DFT (LDA) run on ScGa3O6 (space group #146) finished: effective mass of electrons = 0.32 m₀
DFT (LDA) run on vacancy-ordered double perovskite rubidium hexachlorotellurate(IV) finished: effective mass of electrons = 0.44 m₀